{"compound": "borophosphosilicate glass (Si₂₈B₆P₄O₇₅, B:P:Si = 3:2:14)", "system": "reaction P-O + HF → P-F + H-O of one molecule with one P-O bond, minimum from a search over such bonds", "method": "rev-vdW-DF2 on r2SCAN+rVV10 geometries", "remark": "barely checked against measurements; the glass is a bond-switching model; probably about 0.2 eV too low, to judge by coupled cluster on molecules; the molecule may have easier ways to react; a higher saddle may lie on the way; the H passes by way of another atom", "TS energy (relative to the isolated molecule and bare glass) [eV]": 0.40}
{"compound": "amorphous Al₂O₃ with a surface OH density of 7.2 nm⁻²", "system": "Br atom (bonded to Hf; one of 3 alike) of intact adsorbed HfBr4, θ = 0.90 nm⁻²", "method": "r2SCAN ΔSCF on r2SCAN+rVV10 geometries", "remark": "its lab check passed, but had no case like this; one small patch, and a learned potential made the glass; the surface is metastable, as it has a lower form; a bond of the surface opens", "Br 3d5/2 binding energy (referenced to the vacuum level of the adsorbate-free surface, calibrated to one measured line) [eV]": 73.15}